Na2PtSe2 in Cmc21 by DFT-r2SCAN → √⟨u²⟩ per Cartesian component for Na at 0 K 0.077 Å, √⟨u²⟩ per Cartesian component for Pt at 0 K 0.033 Å, √⟨u²⟩ per Cartesian component for Se at 0 K 0.044 Å
Ag5MgSbO6 in P-31c, #163 by DFT-r2SCAN → √⟨u²⟩ per Cartesian component for Ag at 0 K 0.043 Å, √⟨u²⟩ per Cartesian component for Mg at 0 K 0.052 Å, √⟨u²⟩ per Cartesian component for Sb at 0 K 0.030 Å, √⟨u²⟩ per Cartesian component for O at 0 K 0.055 Å
BaCoV2O8 (barium cobalt vanadium oxide) in P-3, #147 by r²SCAN+U → √⟨u²⟩ per Cartesian component for Ba at 0 K 0.041 Å, √⟨u²⟩ per Cartesian component for Co at 0 K 0.036 Å, √⟨u²⟩ per Cartesian component for V at 0 K 0.039 Å, √⟨u²⟩ per Cartesian component for O at 0 K 0.061 Å
La2Ta3O8S2 in Pnnm, #58 by DFT-r2SCAN → √⟨u²⟩ per Cartesian component for La at 0 K 0.033 Å, √⟨u²⟩ per Cartesian component for Ta at 0 K 0.028 Å, √⟨u²⟩ per Cartesian component for O at 0 K 0.056 Å, √⟨u²⟩ per Cartesian component for S at 0 K 0.049 Å
ordered Fe3Ge0.5Si0.5 in P4/mmm, #123 by DFT-r2SCAN → √⟨u²⟩ per Cartesian component for Fe at 0 K 0.040 Å, √⟨u²⟩ per Cartesian component for Ge at 0 K 0.038 Å, √⟨u²⟩ per Cartesian component for Si at 0 K 0.048 Å
Mo2O5 (molybdenum oxide) in Pmmn, #59 by r²SCAN+U+rVV10 → √⟨u²⟩ per Cartesian component for Mo at 0 K 0.032 Å, √⟨u²⟩ per Cartesian component for O at 0 K 0.059 Å
La-Mg-Ni compound LaMg2Ni in Cmcm, #63 by DFT-r2SCAN → √⟨u²⟩ per Cartesian component for La at 0 K 0.041 Å, √⟨u²⟩ per Cartesian component for Mg at 0 K 0.060 Å, √⟨u²⟩ per Cartesian component for Ni at 0 K 0.054 Å
KZn4AsP2 in R-3m, #166 by DFT-r2SCAN → √⟨u²⟩ per Cartesian component for K at 0 K 0.062 Å, √⟨u²⟩ per Cartesian component for Zn at 0 K 0.053 Å, √⟨u²⟩ per Cartesian component for As at 0 K 0.048 Å, √⟨u²⟩ per Cartesian component for P at 0 K 0.052 Å
hexagonal MnPtGa in P6_3/mmc, #194 by DFT-r2SCAN → √⟨u²⟩ per Cartesian component for Mn at 0 K 0.045 Å, √⟨u²⟩ per Cartesian component for Pt at 0 K 0.033 Å, √⟨u²⟩ per Cartesian component for Ga at 0 K 0.043 Å
Mn2Sb2O7 in Fd-3m, #227 by r²SCAN+U → √⟨u²⟩ per Cartesian component for Mn at 0 K 0.052 Å, √⟨u²⟩ per Cartesian component for Sb at 0 K 0.028 Å, √⟨u²⟩ per Cartesian component for O at 0 K 0.057 Å
CoV2S4 in C2/m by DFT-r2SCAN → √⟨u²⟩ per Cartesian component for Co at 0 K 0.048 Å, √⟨u²⟩ per Cartesian component for V at 0 K 0.042 Å, √⟨u²⟩ per Cartesian component for S at 0 K 0.047 Å
Co2FeF6 (cobalt iron fluoride) in P4_2/mnm, #136 by r²SCAN+U → √⟨u²⟩ per Cartesian component for Co at 0 K 0.041 Å, √⟨u²⟩ per Cartesian component for Fe at 0 K 0.042 Å, √⟨u²⟩ per Cartesian component for F at 0 K 0.064 Å